Computed values

Ba2NiPtO6 (P3m1) was studied in DFT (r2SCAN) (remark: doubtful), where its hole mass (harmonic mean over directions) equals 2.436 m_e, its highest zone-centre vibration of the computed cell equals 633.0 cm⁻¹ and its energy of mixing from BaNiO3 and BaPtO3 in the P63mc structure equals 3.715 meV/atom.
Ba substituting for Ca in CaMgNi2In4 (Amm2) (1 in 4) was studied in hybrid DFT (HSE06), where its density of states within about 0.4 eV of the Fermi level equals 0.309 states/eV per atom.